Computed values

SnGe3C2 (space group P3m1), at 5 GPa; PET-MAD-S 1.6 (machine-learned potential); volume per atom 16.1 Å³ per atom
MgLu2GeO6 (space group R3), -1.2% biaxial strain in the (0001) plane; HSE06+BSE; index of refraction n at a wavelength of 589 nm accounting for electron-hole attraction 2.038
Ca2Ag8ZnHg intermetallic (space group P-6m2), on the lattice of Sr2Ag8ZnHg; PET-MAD-S 1.6 (machine-learned potential) (remark: without LO-TO splitting); highest optical phonon frequency at Γ 205 cm⁻¹
titanium copper germanide Ti2CuGe (space group P4/mmm), +0.5% biaxial strain in the (001) plane; DFT-HSE06 (remark: without LO-TO splitting); highest optical phonon frequency at Γ 331 cm⁻¹
RbK2Br3 (space group P-3m1), on the lattice of RbK2I3; DFT-HSE06; computed Eg (direct) 4.977 eV
strontium bismuth scandium oxide SrBi2Sc2O7 (space group R32); MS-PBEl; computed Eg (direct) 3.961 eV
Sc6NiPd2Zn3 intermetallic (space group Cmmm); DFT-r2SCAN; volume per atom 17.8 Å³ per atom
zirconium tin selenide ZrSnSe4 (space group C2/m); DFT (LDA) (remark: doubtful: it includes the strain energy of another functional's geometry); ΔHf -0.80 eV/atom
BaMgAg2In2 intermetallic (space group P-3m1); PET-MAD-S 1.6 (machine-learned potential); ΔHf -0.36 eV/atom
Ag2HgSnS2Se2 (space group Fmm2), +1.2% biaxial strain in the (001) plane; DFT-r2SCAN; ΔE vs. the undeformed cell 0.970 meV per atom; avg. in-plane stress (+ = tension) 0.484 GPa
Pt4GeSi (space group P4/mmm); DFT-HSE06; ΔHf -0.71 eV/atom
cesium rubidium thallium chloride CsRb2TlCl4 (space group P2/m); DFT-r2SCAN (remark: without LO-TO splitting); highest optical phonon frequency at Γ 151 cm⁻¹